Simulation summary

At the HSE06 ΔSCF on r2SCAN+rVV10 geometries level, a C atom (in C4H8O; bonded to 2 H and 2 C; one of 2 alike) of reacted butanal (turned into C4H9O2 (with OH from the slab, on Si)) on OH-terminated α-cristobalite SiO2(101) bearing 4.9 single Si–OH groups per square nanometer (at a coverage of 0.61/nm²) (remark: not checked against measurements; other products may be lower) shows a core-level C 1s binding-energy shift (relative to C bonded to 2 H and 2 C in gaseous butanal, a mean over 2 such atoms) of -0.88 eV.
According to HSE06 ΔSCF on r2SCAN+rVV10 geometries, a C atom (bonded to 3 H and C; one of 4 alike) of intact adsorbed Si(OEt)4 on bare monoclinic HfO2(-111) (coverage 0.76 per nm²) (remark: not checked against measurements) has a core-level C 1s binding-energy shift relative to C bonded to 3 H and C in gaseous Si(OEt)4 of 0.03 eV.